Simulation summary

bare anatase TiO2(101), I atom (bonded to Si, and to Ti of the surface; one of 2 alike) of intact adsorbed SiH2I2, coverage 0.86 per nm² by PBEsol ΔSCF on r2SCAN+rVV10 geometries (remark: its lab check passed, but had no case like this; at best metastable, as a reacted form is lower) -> BE(I 3d5/2) relative to E_vac of the surface prior to adsorption (single-line experimental calibration) 626.16 eV